First-principles data

[r2SCAN+rVV10] bare anatase TiO2(101), surface O atom (bonded to 3 Ti; 2.4 Å below the surface's top heavy atom; one of 6 alike): smallest bond length d(O–Ti) = 1.78 Å, maximum bond distance r_max(O–Ti) = 2.07 Å